Ga2O3 (amorphous), Ga atom (with a share of the trapped electrons; neighbours O at 1.83, 1.89 and 1.97 Å; nearest metal Ga at 2.45 Å; 1.73 Å from the defect) at an O vacancy (charge 0; the missing O was bonded to 3 Ga; nearest metals Ga at 1.3 Å, Ga at 1.7 Å, Ga at 3.0 Å, Ga at 3.2 Å and Ga at 3.3 Å) by HSE06 ΔSCF on r2SCAN geometries (remark: not checked against measurements; a learned potential made the glass; includes a lasting rearrangement of the glass) => Ga 2p core-level shift (CLS) from the mean Ga binding energy in the pristine film -0.30 eV
amorphous mixed oxide of indium, gallium and zinc in the atomic proportions 4:2:3, Ga atom (neighbours O at 1.86, 1.87 and 1.88 Å; H at 1.56 Å; nearest metal In at 3.07 Å; 1.56 Å from the defect) at an O vacancy holding two H (charge 0; as two H on metals; the missing O was bonded to 2 In and 2 Ga; nearest metals Ga at 1.7 Å, Ga at 2.2 Å, In at 2.4 Å, In at 2.4 Å and Zn at 3.6 Å) by r2SCAN ΔSCF (remark: not checked against measurements; a learned potential made the glass) => Ga 2p core-level shift (CLS) from the mean Ga binding energy in the pristine film 0.10 eV
amorphous InGaZnO4 with a low mass density of 5.53 g cm⁻³, Ga atom (neighbours O at 1.83, 1.83 and 1.86 Å; H at 1.67 Å; nearest metal In at 3.03 Å; 1.67 Å from the defect) at an O vacancy holding two H (charge +2; as one H on metal and a hydroxyl; the missing O was bonded to 2 In, 1 Ga and 1 Zn; nearest metals Ga at 1.7 Å, Zn at 2.0 Å, In at 2.6 Å, In at 2.9 Å and Ga at 3.1 Å) by r2SCAN ΔSCF (remark: not checked against measurements; a learned potential made the glass; without the cell's charged background, about 0.2 eV higher per unit of positive charge) => Ga 2p core-level shift (CLS) from the mean Ga binding energy in the pristine film 0.57 eV
amorphous ternary oxide containing indium and gallium in a mole ratio of 1 to 5, Ga atom (with a share of the trapped electrons; neighbours O at 1.92, 1.93, 2.00 and 2.15 Å; nearest metal Ga at 2.44 Å; 1.85 Å from the defect) at an O vacancy (charge 0; the missing O was bonded to 3 Ga; nearest metals Ga at 1.5 Å, Ga at 1.8 Å, Ga at 2.1 Å, Ga at 3.2 Å and Ga at 3.5 Å) by HSE06 ΔSCF on r2SCAN geometries (remark: not checked against measurements; a learned potential made the glass) => Ga 2p core-level shift (CLS) from the mean Ga binding energy in the pristine film -0.67 eV
amorphous mixed oxide of indium, gallium and zinc in the atomic proportions 2:1:1, Ga atom (neighbours O at 1.81, 1.90 and 1.96 Å; H at 1.62 Å; nearest metal In at 2.99 Å; 1.62 Å from the defect) at an O vacancy holding one H (charge +1; as H on metal; the missing O was bonded to 1 In and 2 Ga; nearest metals Ga at 1.8 Å, In at 2.0 Å, Ga at 2.7 Å, Zn at 3.2 Å and In at 3.3 Å) by LAK ΔSCF on r2SCAN geometries (remark: not checked against measurements; a learned potential made the glass; without the cell's charged background, about 0.2 eV higher per unit of positive charge) => Ga 2p core-level shift (CLS) from the mean Ga binding energy in the pristine film 0.33 eV
amorphous mixed oxide of indium, gallium and zinc in the atomic proportions 3:1:2, Ga atom (with a share of the trapped electrons; neighbours O at 1.88, 1.94 and 2.00 Å; nearest metal Zn at 2.42 Å; 4.23 Å from the defect) at interstitial H (charge -1; as a hydroxyl; nearest metals Zn at 2.4 Å, Zn at 2.4 Å, Zn at 2.5 Å, In at 2.8 Å and In at 2.9 Å) by r2SCAN ΔSCF (remark: not checked against measurements; a learned potential made the glass; metals trap two of the electrons, and in HSE06 such forms are almost never as stable as charge +1; without the cell's charged background, about 0.2 eV higher per unit of positive charge) => Ga 2p core-level shift (CLS) from the mean Ga binding energy in the pristine film -0.50 eV
amorphous ternary oxide containing indium and gallium in a mole ratio of 1 to 1, Ga atom (neighbours O at 1.82, 1.89, 1.98 and 2.05 Å; H at 1.66 Å; nearest metal Ga at 2.98 Å; 1.66 Å from the defect) at an O vacancy holding one H (charge +1; as H on metal; the missing O was bonded to 3 In and 1 Ga; nearest metals Ga at 1.9 Å, In at 2.2 Å, In at 2.5 Å, In at 2.8 Å and In at 3.2 Å) by LAK ΔSCF on r2SCAN geometries (remark: not checked against measurements; a learned potential made the glass; without the cell's charged background, about 0.2 eV higher per unit of positive charge) => Ga 2p core-level shift (CLS) from the mean Ga binding energy in the pristine film -0.01 eV
cubic gallium monoarsenide, V(As)–H(i) center, charge +2, atom: Ga with 3 As at 2.39 to 2.40 Å, 2.9 Å from the defect by PBEsol ΔSCF on r2SCAN geometries (remark: such values missed their lab check, which had only other elements; one k-point can split like atoms by about 0.3 eV; less sure, as charge may have moved towards the hole) => Ga 2p core-level binding energy shift from the defect-free crystal 0.90 eV
wurtzite gallium mononitride (#186), In(Ga), charge 0, atom: Ga with 4 N at 1.94 to 1.97 Å, 5.2 Å from the defect by HSE06 ΔSCF on r2SCAN geometries (remark: such values missed their lab check, which had only other elements) => Ga 2p core-level binding energy shift from the defect-free crystal 0.05 eV
amorphous mixed oxide of indium, gallium and zinc in the atomic proportions 1:2:1, Ga atom (neighbours O at 1.81, 1.82 and 1.90 Å; H at 1.61 Å; nearest metal Zn at 2.77 Å; 1.61 Å from the defect) at an O vacancy holding one H (charge +1; as H on metal; the missing O was bonded to 1 In, 2 Ga and 1 Zn; nearest metals Ga at 1.8 Å, Ga at 2.1 Å, In at 2.2 Å, Zn at 2.4 Å and Zn at 3.6 Å) by r2SCAN ΔSCF (remark: not checked against measurements; a learned potential made the glass; without the cell's charged background, about 0.2 eV higher per unit of positive charge) => Ga 2p core-level shift (CLS) from the mean Ga binding energy in the pristine film 0.04 eV
amorphous In-Ga-Zn oxide (In:Ga:Zn = 1:3:2), Ga atom (with a share of the trapped electrons; neighbours O at 1.89, 1.91, 2.04 and 2.10 Å; nearest metal Ga at 2.45 Å; 2.42 Å from the defect) at interstitial H (charge -1; as a hydroxyl; nearest metals Ga at 2.4 Å, Zn at 2.7 Å, Ga at 2.9 Å, In at 3.1 Å and In at 3.2 Å) by LAK ΔSCF on r2SCAN geometries (remark: not checked against measurements; a learned potential made the glass; metals trap two of the electrons, and in HSE06 such forms are almost never as stable as charge +1; includes a lasting rearrangement of the glass; without the cell's charged background, about 0.2 eV higher per unit of positive charge) => Ga 2p core-level shift (CLS) from the mean Ga binding energy in the pristine film -0.32 eV